Simulation summary

[r²SCAN+rVV10] rock salt ZnO with Ca on 33.3% of the cation sites, stress-free, one quasi-random Zn32Ca16O48 cell: volume per cation site = 21.91 Å³
[r²SCAN+rVV10] w-AlN:Sc with Sc at 50% of cation sites, filling adjacent (0001) cation layers successively, unstressed, Al₂₄Sc₂₄N₄₈ simulation cell, polarization switching of 48 f.u. along the lowest unconstrained path identified: cell volume per cation at the saddle point = 23.92 Å³, lattice parameter ratio c/a of the transition-state structure = 1.369, theoretical E_g (at the transition state) = 3.2 eV
[r²SCAN+rVV10] wurtzite-structure AlN with 12.5% cation-site occupancy by silicon and 4.17% charge-compensating metal-site vacancies, fully relaxed, one Al₄₀Si₆N₄₈ SQS, uniform switching through the layered hexagonal (P6_3/mmc) structure: cell volume per cation at the saddle point = 19.11 Å³, lattice parameter ratio c/a of the transition-state structure = 1.284, theoretical E_g (at the transition state) = 3.7 eV
[r²SCAN+rVV10] Al:ZrO₂ in the antipolar Pbca phase, 6.25 cation% Al, with compensating V_O on 1.56% of O sites, polar-phase (001) in-plane lattice, ε_∥ = +1%, this phase in its lowest-energy epitaxial orientation, single quasirandom Zr₃₀Al₂O₆₃ supercell: volume per cation site = 33.66 Å³, (σ_xx + σ_yy)/2 with z along the plane normal, tensile positive = 3.7 GPa
[r²SCAN+rVV10] wurtzite Al0.75Sc0.25N with Hf on 18.8% of the cation sites and compensating vacancies on 6.25% of the cation sites, stress-free, one quasi-random Al24Sc12Hf9N48 cell: volume per cation site = 23.46 Å³, axial ratio c/a = 1.348, mean u parameter = 0.4529
[r²SCAN+rVV10] GaN:Si with compensating cation vacancies, layered hexagonal with the layers fixed flat, cation-site fractions 12.5% Si and 4.17% vacant, no applied stress, one SQS realization with cell contents Ga₄₀Si₆N₄₈: volume per cation site = 21.59 Å³, axial ratio c/a = 1.446
[r²SCAN+rVV10] wurtzite GaN with Lu on 8.33% of the cation sites, (0001) film at 0% biaxial strain, one quasi-random Ga44Lu4N48 cell, uniform polarization reversal through the layered hexagonal structure: cell volume per cation at the saddle point = 22.77 Å³, lattice parameter ratio c/a of the transition-state structure = 1.573, theoretical E_g (at the transition state) = 2.3 eV
[r²SCAN+rVV10] vacancy-compensated Mg-substituted B1-Al₀.₇₅Sc₀.₂₅N (dopant cation fraction 6.25%, 2.08% of N sites empty), no applied stress, one SQS realization with cell contents Al₃₃Sc₁₂Mg₃N₄₇: volume per cation site = 18.41 Å³